First-principles data

[r2SCAN+rVV10] tetragonal (P42/nmc) Hf0.75Zr0.25O2:La with La at a cation-site fraction of 6.25% and compensating V_O at an O-site fraction of 1.56%, no applied stress, one SQS realization with cell contents Hf23Zr7La2O63 (remark: the tetragonal cell is distorted, and is tetragonal only on average): average bond length of O = 2.143 Å